First-principles data

Crystal & Case & Method & Remark & Result \\
\hline
amorphous oxide of Ga and Zn in the atomic ratio 1:2 & Ga atom (bonded to 5 O at 1.88 to 2.01 Å), defect-free, melt-quenched sample 3 & HSE06 on r2SCAN geometries & such values missed their lab check; a learned potential made the glass & nuclear quadrupole coupling constant C_Q of ⁷¹Ga 5.6 MHz \\
amorphous In-Ga oxide (In:Ga = 2:1) & Ga atom (bonded to 5 O at 1.92 to 2.13 Å), defect-free, quenched sample 7 & r²SCAN & such values missed their lab check; a learned potential made the glass & nuclear quadrupole coupling constant C_Q of ⁷¹Ga 21.8 MHz; electric-field-gradient (EFG) asymmetry η 0.39 \\
amorphous oxide of Ga and Zn in the atomic ratio 2:1 & Ga atom (bonded to 5 O at 1.84 to 2.00 Å), defect-free, melt-quenched sample 8 & r²SCAN & such values missed their lab check; a learned potential made the glass & nuclear quadrupole coupling constant C_Q of ⁷¹Ga 14.9 MHz; electric-field-gradient (EFG) asymmetry η 0.75 \\
amorphous 1:4:1 indium-gallium-zinc oxide & Ga atom (bonded to 4 O; 3.96 Å from the defect) at an O vacancy (charge 0; the missing O was bonded to 2 Ga; nearest metals Ga at 1.7 Å, Ga at 1.7 Å, Zn at 2.7 Å, Ga at 2.9 Å and Zn at 3.1 Å) & r²SCAN & such values missed their lab check; a learned potential made the glass & nuclear quadrupole coupling constant C_Q of ⁷¹Ga 8.6 MHz; electric-field-gradient (EFG) asymmetry η 0.71 \\
amorphous 3:2:1 indium-gallium-zinc oxide & Ga atom (bonded to 4 O; 3.31 Å from the defect) at an O vacancy holding one H (charge -1; as H on metal; the missing O was bonded to 3 In; nearest metals In at 1.9 Å, In at 2.0 Å, In at 2.4 Å, In at 3.0 Å and Ga at 3.5 Å) & LAK on r2SCAN geometries & such values missed their lab check; a learned potential made the glass; metals trap two of the electrons, and in HSE06 such forms are almost never as stable as charge +1 & nuclear quadrupole coupling constant C_Q of ⁷¹Ga 18.0 MHz \\
amorphous oxide of In and Ga in the atomic ratio 1:2 & Ga atom (bonded to 5 O; 3.85 Å from the defect) at an O vacancy with one H 4.3 Å away (charge +1; as H on metal; the missing O was bonded to 1 In and 2 Ga; the metals nearest to the vacant site are Ga at 1.9 Å, In at 2.0 Å, Ga at 2.3 Å, In at 2.9 Å and Ga at 3.5 Å) & r²SCAN & such values missed their lab check; a learned potential made the glass & nuclear quadrupole coupling constant C_Q of ⁷¹Ga -17.1 MHz; electric-field-gradient (EFG) asymmetry η 0.54 \\
low-density a-InGaZnO$_{4}$ model with ρ = 4.75 g·cm⁻³ & Ga atom (bonded to 4 O; 3.07 Å from the defect) at an O vacancy (charge 0; the missing O was bonded to 2 In and 1 Ga; nearest metals Ga at 1.4 Å, In at 2.0 Å, In at 2.0 Å, Ga at 3.1 Å and Zn at 3.1 Å) & LAK on r2SCAN geometries & such values missed their lab check; a learned potential made the glass; the sign means little, as η is near 1 & nuclear quadrupole coupling constant C_Q of ⁷¹Ga 16.5 MHz \\
amorphous oxide of Ga and Zn in the atomic ratio 5:1 & Ga atom (with a share of the trapped electrons; neighbours O at 1.88, 1.89 and 1.90 Å; nearest metal Ga at 2.51 Å; 2.52 Å from the defect) at interstitial H (charge -1; as a hydroxyl; nearest metals Zn at 2.5 Å, Ga at 2.5 Å, Ga at 2.5 Å, Ga at 2.6 Å and Ga at 2.8 Å) & HSE06 on r2SCAN geometries & such values missed their lab check; a learned potential made the glass; metals trap two of the electrons; includes a lasting rearrangement of the glass & nuclear quadrupole coupling constant C_Q of ⁷¹Ga -23.7 MHz; electric-field-gradient (EFG) asymmetry η 0.23 \\
amorphous oxide of In and Ga in the atomic ratio 1:5 & Ga atom (bonded to 4 O; 3.74 Å from the defect) at an O vacancy (charge 0; the missing O was bonded to 3 Ga; nearest metals Ga at 1.4 Å, Ga at 1.7 Å, Ga at 2.1 Å, Ga at 3.1 Å and Ga at 3.6 Å) & LAK on r2SCAN geometries & such values missed their lab check; a learned potential made the glass & nuclear quadrupole coupling constant C_Q of ⁷¹Ga 29.2 MHz \\
am-Ga$_{2}$O$_{3}$ & Ga atom (bonded to 4 O; 3.41 Å from the defect) at an O vacancy holding one H (charge +1; as H on metal; the missing O was bonded to 3 Ga; nearest metals Ga at 2.0 Å, Ga at 2.0 Å, Ga at 2.2 Å, Ga at 3.1 Å and Ga at 3.3 Å) & r²SCAN & such values missed their lab check; a learned potential made the glass & nuclear quadrupole coupling constant C_Q of ⁷¹Ga 19.8 MHz; electric-field-gradient (EFG) asymmetry η 0.79 \\
amorphous 10:1:1 indium-gallium-zinc oxide & Ga atom (bonded to 5 O; 3.65 Å from the defect) at interstitial H (charge -1; as H on metal; nearest metals In at 1.7 Å, In at 2.0 Å, In at 3.1 Å, In at 3.5 Å and Ga at 3.7 Å) & LAK on r2SCAN geometries & such values missed their lab check; a learned potential made the glass; usually not the lowest form at this charge & nuclear quadrupole coupling constant C_Q of ⁷¹Ga 20.8 MHz \\
amorphous 2:1:1 indium-gallium-zinc oxide & Ga atom (bonded to 5 O; 3.84 Å from the defect) at an O vacancy with one H 2.6 Å away (charge -1; as H on metal; the missing O was bonded to 1 In, 1 Ga and 2 Zn; the metals nearest to the vacant site are Ga at 1.6 Å, In at 1.7 Å, Zn at 2.2 Å, Zn at 2.3 Å and Zn at 3.6 Å) & r²SCAN & such values missed their lab check; a learned potential made the glass; metals trap two of the electrons, and in HSE06 such forms are almost never as stable as charge +1; the sign means little, as η is near 1 & nuclear quadrupole coupling constant C_Q of ⁷¹Ga 12.2 MHz; electric-field-gradient (EFG) asymmetry η 0.95 \\